[OFR2] Co3Ga [Pm-3m], -1% biaxial strain in the (001) plane: net spin moment = 1.02 μB/atom
[DFT (PBEsol)] Cr2NiSn3 [Cmmm]: net spin moment = 0.83 μB/atom